Task: estimate the ωB97M-V/SMD//B3LYP-D4 result for the aqueous oxidation of the Si-Si bond of SiF-Si under the dimer of a nine-atom cage cut from Si(100) and capped with H (a cluster model of silicon) by HO2⁻ (3 further explicit waters, etchant at 1 mol/L, multistep oxidation) (remark: this method missed its lab check; the change with temperature is unreliable).
Answer: Gibbs energy of activation at 80 °C taken as the largest increase from the reactants or any preceding minimum 30.3 kJ mol⁻¹ and common logarithm of the transition-state theory (TST) rate per bond per second in 1 molar etchant at 80 °C 8.4

Q: What does ωB97M-V/SMD//B3LYP-D4 give for the aqueous cleavage of the Sn-O bond of Sn(OH)3-OSn(OH)2CH3 (a cluster model of a tin-oxo resist) by HCl (3 further explicit waters, etchant at 1 mol/L, its parts already together, a path on which the metal first binds the new group) (remark: this method missed its lab check; the change with temperature is unreliable; the metal has fewer neighbors than in many solids, so may react far more easily than its film; the metal may hold too few waters; ωB97M-V's barriers on metals are below measured ones; forms with a further bridge, which can be much lower, were left out)?
A: The Gibbs energy of activation at 80 °C taken as the largest increase from the reactants or any preceding minimum is 32.5 kJ mol⁻¹ and the log₁₀(k_TST/s⁻¹) per bond (80 °C, [preassociated etchant] = 1 M) is 8.1.

Task: estimate the ωB97M-V/SMD//B3LYP-D4 result for rupture of the Hf–O bond of Hf(OH)3-OHf(OH)3 (a molecular model of HfO2) on attack by acetic acid in water (3 further explicit waters, etchant at 1 mol/L, a path on which the metal first binds the new group) (remark: this method missed its lab check; the change with temperature is unreliable; the metal has fewer neighbors than in many solids, so may react far more easily than its film; the metal may hold too few waters; ωB97M-V's barriers on metals are below measured ones; forms with a further bridge, which can be much lower, were left out).
Answer: Gibbs energy of activation at 80 °C taken as the largest increase from the reactants or any preceding minimum 56.9 kJ mol⁻¹ and common logarithm of the transition-state theory (TST) rate per bond per second in 1 molar etchant at 80 °C 4.4

Task: estimate the ωB97M-V/SMD//B3LYP-D4 result for the aqueous cleavage of the Si-N bond of Si(OSi(OH)3)(OH)2-NHSiH3 (a cluster model of nitride with silica on it) by water (3 further explicit waters, in pure water, associative path) (remark: this method missed its lab check; the change with temperature is unreliable; ωB97M-V's Si-N barriers are far below those from measured etch rates).
Answer: Gibbs energy of activation at 80 °C taken as the largest increase from the reactants or any preceding minimum 85.3 kJ mol⁻¹, common logarithm of the transition-state theory (TST) rate per bond per second in pure water at 80 °C 0.3, Gibbs energy of activation at 160 °C taken as the largest increase from the reactants or any preceding minimum 101.4 kJ mol⁻¹ and common logarithm of the transition-state theory (TST) rate per bond per second in pure water at 160 °C 0.7